Simulation summary

* trigonal YHf2N3 in P-3m1, +2% uniaxial strain along [0001]: r2SCAN meta-GGA calculated band gap 0.00 eV
* tetragonal PtCuAgZn in P4mm: r2SCAN meta-GGA volume 14.3 Å³ per atom
* trigonal Mo3SSe3Te2 in P3m1, on the lattice of Zr3SSe3Te2: rVV10 density of states within about 0.2 eV of the Fermi level 0.684 states/eV per atom, spin polarisation near the Fermi level 30.35 %, largest spin moment on one atom 1.746 μB
* orthorhombic ordered AlSb0.2As0.8 in Immm: r2SCAN meta-GGA density 4.803 g/cm³, mean distance to the nearest neighbour 2.597 Å, lattice constant a 3.725 Å, lattice constant b 5.372 Å, lattice constant c 19.23 Å, mean distance from the Al site to its 6 nearest neighbours 2.685 Å
* trigonal ZrNb3S8 in P-3m1: HSE06+D3(BJ) elastic constant C33 75.73 GPa, elastic constant C44 27.86 GPa, Poisson's ratio (Hill average) 0.178
* cubic LiCa4B3N6 in Im-3m: DFT (PBEsol) (remark: doubtful: two programs disagree under PBEsol) static dielectric constant 14.1
* orthorhombic Nb2CN in Pmma: DFT (PBEsol) volume 10.7 Å³ per atom
* ScNbAl4 in F-43m: DFT (PBEsol) (remark: without LO-TO splitting) highest zone-center phonon frequency 525 cm⁻¹